Crystal  Theory  R(In-F), central atom-ligand [Å]  R(In-C), central atom-ligand [Å]  IAO net atomic charge on the central indium atom [e]  q(In) of the central atom from Bader analysis [e]
gaseous InF3(CO)  PBE0-D3(BJ)  1.932  2.510  1.59  2.06